Calculated properties

With HISS, we obtain for a germanium monovacancy near the interface of GeO2 with the (001) face of germanium (0.1 Å into the amorphous GeO2 from interface 2, at a site bonded to 1 Ge + 3 O, Fermi level at the VBM of Ge, against Ge) (remark: one site in one model; includes a wider rearrangement of the stack; not checked against measurements) a formation energy (q = 0) of 0.71 eV.
Calculations on an O vacancy near the interface of HfO2/SiO2 on Si(001) (0.9 Å into the amorphous HfO2 from interface 3, the second interface of SiO2 with HfO2, at a site bonded to 2 Hf + 1 Si, Fermi level at the VBM of Si, against O2 molecules) with hybrid DFT (HSE06) (remark: one site in one model; includes a wider rearrangement of the stack; its rebonding leaves an atom further out short of a bond; not converged with the cell's size; a lower structure may be missing; not checked against measurements) yield a formation energy (q = +2) of 4.42 eV.
Calculations on NH2NH on CH2CHCH2-precovered Rh(211) (2.8 CH2CHCH2/nm²) (1.07 nm² cell) with optB88-vdW//rev-vdW-DF2 (remark: the same calculation in rev-vdW-DF2 missed its lab check on clean surfaces; the layer rearranges into a higher form than its reference, and a lower one may exist) yield a formation energy relative to NH3(g) and H2(g) of 0.81 eV and a ΔE_ads relative to the clean surface (positive = weaker adsorption) of 0.49 eV.
With RPBE//rev-vdW-DF2, we obtain for cyclo[CH2CHCHCHCHCH] on Cl-covered Ru(0001), θ(Cl) = 5.9 nm⁻² (1.02 nm² cell) (remark: the same calculation in rev-vdW-DF2 missed its lab check on clean surfaces) a formation energy relative to CH4(g) and H2(g) of 8.29 eV and a ΔE_ads relative to the clean surface (positive = weaker adsorption) of 1.92 eV.